First-principles data

Within PBE+U, Li3 Mn3 O8 Sb1 (C2/m, monoclinic) (+1.2% biaxial strain in the (001) plane) is found to have a largest local spin magnetic moment μ_spin of 4.489 μ_B. Within GGA-PBE, Mo1 N2 Nb1 (P-6m2, hexagonal) is found to have a near-Fermi-level density of states (DOS, window half-width ≈ 0.2 eV) of 0.450 states/eV per atom and an avg. Fermi velocity v_F of 3.986 10⁵ m/s. zinc-blende GaSb (F-43m) (+4.5% biaxial strain in the (001) plane) was studied in PW91, where its strain energy per atom equals 25.52 meV atom⁻¹ and its ⟨σ_∥⟩ (tension positive) equals 2.973 GPa. A sheet of Sn2Se3Te was studied in vdW-DF2 (remark: doubtful), where its workfunction equals 5.43 eV. Within r²SCAN, C6 Ta5 Zr1 (P-3m1, trigonal) is found to have a near-Fermi-level density of states (DOS, window half-width ≈ 0.4 eV) of 0.287 states/eV per atom. Fe2 Na4 Ni1 O6 (C2/m, monoclinic) was studied in PBE+U, where its volume per atom equals 14.0 Å³ per atom. Ag2 Co3 Cu1 (P3m1, trigonal) was studied in MACE-MPA-0 (machine-learned potential), where its minimum optical phonon frequency ω_min at the Γ point (imaginary modes negative) equals 22.62 1/cm. ordered Cs0.5Na0.5HO (Pm, monoclinic) was studied in PBE+D3, where its volume per atom equals 18.4 Å³ per atom.